DFT results

With PET-OMat-S (machine-learned potential), we obtain for orthorhombic HfSn$_2$GeO$_8$ in Cmm2 a frequency of the lowest Γ-point optical mode (negative values denote imaginary frequencies) of 95.62 cm⁻¹, a lattice thermal conductivity at room temperature, averaged over x, y and z of 16.12 W/(m·K) and a mean phonon thermal conductivity κ$_{ph}$ at room temperature, excluding phonon-isotope scattering of 16.45 W/(m·K).
Calculations on tetragonal Na$_3$UO$_4$ in I4/mmm with MACE-MPA-0 (machine-learned potential) yield a frequency of the lowest Γ-point optical mode (negative values denote imaginary frequencies) of -46.93 cm⁻¹.